Formula; Symmetry; Case; Theory; Remark; Result
hexagonal ZrO; P-62m; (10-10) surface, 16.7 Å film; DFT (r2SCAN); -; work function 3.7 eV
Pb3S2Se; No. 11; (100) surface, 14.6 Å thick layer; LAK; doubtful: it includes the strain energy of another functional's geometry; surface energy 0.4 J/m²
La4Co2Zn3; No. 10; -; DFT (PBEsol); -; calculated band gap 0.0 eV
Ag3GeS4; No. 31; -; DFT (r2SCAN); -; formation energy -0.2 eV per atom
CoPt3Cu2; Pmm2; -; PET-OMat-S (machine-learned potential); -; volume 14 Å³ per atom
SrNiSi2; No. 166; (10-10) surface, 5.6 Å thick layer; TM; doubtful: it includes the strain energy of another functional's geometry; surface energy 1.5 J/m²
HoAgTe2; No. 113; -; DFT (r2SCAN); -; volume 30 Å³ per atom
MgZnS2; No. 122; (110) surface, 9.8 Å thick layer; BLYP; -; ionization potential 5.9 eV
InAlSb2; No. 160; Ge at the In position, -1% (0001) biaxial strain ({111} of the parent cubic lattice), 1 out of 7 replaced; DFT-LDA; doubtful; substitution energy 0.8 eV
KOsF6; R-3; (11-20) surface, 3.8 Å film; optPBE-vdW; -; net magnetic moment 0.4 μB per atom
Nb6Mo5Al; No. 12; neutral Mo vacancy (site 2 of 3), supercell size: 24 atoms, reference: pure elements; OFR2; doubtful: it includes the strain energy of another functional's geometry; formation energy 3.0 eV
Cu7Al6; No. 166; (10-11) surface, 8.3 Å thick layer; SOGGA; -; density of states within about 0.2 eV of the Fermi level 0.348 states/eV per atom
BaPbZr2O6; No. 8; neutral O vacancy (site 3 of 4), supercell size: 30 atoms; LC-ωPBE; doubtful; calculated widest gap near the Fermi level 6.408 eV
La5FeAg2; -; (010)-oriented film, thickness ≈ 12 Å, indices referred to the ordered cell, Y substituted for the outermost La; DFT (PBEsol); -; density of states within about 0.2 eV of the Fermi level 1.074 states/eV per atom
Co2WSi3; P-4m2; neutral Co-on-Si antisite (site 2 of 3), 24-atom cell; DFT (r2SCAN); doubtful: the moment doesn't fit the electron count, so bands are partly filled on this k-mesh; "net spin moment of the cell 2.485 μB; largest spin moment on one atom 1.985 μB"
La3Y3ScSe8; No. 166; neutral Y vacancy, supercell size: 30 atoms; hybrid DFT (HSE06); -; density of states within about 0.4 eV of the Fermi level 0.322 states/eV per atom
GeSi3C3Sn; No. 156; -; GFN1-xTB (tight binding); -; "elastic constant C33 302.2 GPa; elastic constant C44 52.39 GPa; Poisson's ratio (Hill average) 0.288; Vickers hardness (empirical estimate) 10.33 GPa"
LiCl2; No. 2; Na at the Li position, substituted fraction x = 1/8; hybrid DFT (HSE06); doubtful: it relaxed to a cell whose proportions differ from the given one's by over 8%; "calculated widest gap near the Fermi level 4.190 eV; calculated gap between filled and empty levels 4.190 eV"
La4Ag3Au; No. 6; -; DFT (r2SCAN); -; "mean distance from Au to its 9 nearest neighbours 3.175 Å; mean distance from Ag to its 9 nearest neighbours 3.195 Å"
BaMg2Te2S; No. 44; -; hybrid DFT (HSE06); -; calculated band gap 1.7 eV
MnSnPb; No. 46; -; PBEsol+DMFT; -; calculated band gap 0.0 eV
pyrochlore-type scandium pyrosilicate; -; -; vdW-DF; doubtful; mean electron effective mass 1.98 electron masses
Sc2PAs; No. 123; Sb at the As position, substituted fraction x = 1/8; DFT-LDA; doubtful: it includes the strain energy of another functional's geometry; substitution energy 1.4 eV
Ga3AlSiO8; No. 8; -; DD-RSH-CAM; -; "calculated widest gap near the Fermi level 7.007 eV; calculated gap between filled and empty levels 7.007 eV"